At the RPBE ΔSCF on r2SCAN+rVV10 geometries level, a surface Ir atom (bonded to H and 9 Ir; level with the adsorbate-free surface's top heavy atom) beside reacted HCHO (split into CHO (on Ir) and H (on Ir)) on bare Ir(111) (coverage 0.98 per nm²) (remark: other products may be lower) shows an Ir 4f7/2 core-level binding energy (CLBE, Fermi-level reference, aligned to one measured peak) of 60.54 eV and a XPS chemical shift of Ir 4f7/2 from the substrate component of -0.27 eV.